Calculated properties

Formula	Symmetry	Theory	DOS within ~0.4 eV of E$_{F}$ [states/eV per atom]
PtNbZr$_{2}$S$_{8}$	Imm2	r²SCAN+D3(BJ)-ATM	0.384